According to B2GP-PLYP-D3(BJ)//ωB97X-D3(BJ), gaseous NbOCl2 (name: dichlorooxoniobium) (remark: not checked against measurements; a ground state's spin is unsure) has an AEA of 2.01 eV and a vertical electron detachment energy of the anion of 2.26 eV.
At the optB88-vdW//r²SCAN+rVV10 level, bis(ethylbenzene)molybdenum adsorbed on a full inhibitor layer of bis(dimethylamino)dimethylsilane (bound by SiMe2(NMe2)2 + H* → SiC4H12N* + C2H7N; 2.1 per nm²), less one molecule per cell, on amorphous SiO2 film surface with an areal OH density of 4.1/nm² (slab cell with a surface area of 1.45 nm²) (remark: not checked against measurements; one patch of a glass that a learned potential made; the reference layer relaxed to a lower form; the slab has a lower form) shows a molecular E_ads, negative for exothermic adsorption of -1.27 eV.
According to PBEsol + Boltzmann transport, B2 PdCu (space group Pm-3m) (remark: the same calculation in r2SCAN missed its lab check) has a λ_mfp at 295 K, from ρλ/ρe-ph of 19.5 nm and a current-weighted electron MFP at 295 K of 26.8 nm.
At the optB88-vdW//r²SCAN+rVV10 level, the reaction [C5H6O2]H* + Ta(NMe2)5 → [C5H6O2]Ta(NMe2)4* + HNMe2 (Ta(NMe2)5 = pentakis(dimethylamido)tantalum) at a full inhibitor layer of acetylacetone (enol) (bound by Hacac → C5H7O2* + ½ H2; 2.5 per nm²) on bare Ru(0001) (1.57 nm² cell) (remark: not checked against measurements; from a constrained structure, not a true saddle) shows an apparent activation energy relative to the separated reactants of -0.33 eV and an activation barrier from the adsorbed state of 0.97 eV.